At the DFT-HSE06 level, the (110) surface plane of rocksalt tin telluride (Fm-3m) (thickness t = 6.8 Å) shows a theoretical E_gap of 0.00 eV. Experiment gives bulk SnTe (NaCl type, Fm-3m) a band gap of 0.18 eV (at L).

At the HSEsol level, a sheet of WMoSe4 (remark: doubtful: the step to a band edge, which was taken from another method's bands, may not hold here) shows a theoretical E_gap of 0.31 eV.

At the DFT-PBEsol level, the (0001) surface of Lu2O3 (P-3m1) (5.6 Å film) (remark: doubtful) shows a theoretical E_gap of 3.70 eV. Experiment gives bulk Lu2O3 (Ia-3) a band gap of 5.5 eV.

According to DFT-PBE, orthorhombic SrCaSn (Pnma) has a theoretical E_gap of 0.28 eV.

According to HSE06@PBE, a two-dimensional structure of orthorhombic boron nitride (Fmm2) (1-layer-thick film) has a theoretical E_gap of 5.65 eV. Measurements on BN (hexagonal, P63/mmc) find a band gap of 5.9 eV (monolayer, 298 K, approximate value).

According to PBE0@PBE, the (010) surface plane of monoclinic GeSi2N4 (P21/m) (thickness t = 7.4 Å) has a theoretical E_gap of 3.11 eV.

According to DFT-PBE, orthorhombic Zn3TeN4 (Pmn21) has a theoretical E_gap of 0.54 eV.

According to DFT-r2SCAN, trigonal WSTe (P-3m1) has a theoretical E_gap of 0.32 eV.

At the DFT-PBE level, trigonal tin dioxide (P3121) shows a theoretical E_gap of 1.80 eV. Experiment gives SnO2 (tetragonal, P42/mnm) a band gap of 3.6 eV.

At the HSE06@PBE level, rhombohedral AsSbI6 (R3) shows a theoretical E_gap of 2.51 eV.

At the DFT-PBEsol level, a two-dimensional structure of HAlSO shows a theoretical E_gap of 3.34 eV.

According to DFT-PBE, a thin (10-11)-oriented layer of tellurium (approx. thickness 10 Å, Se instead of the outermost Te) has a theoretical E_gap of 0.24 eV.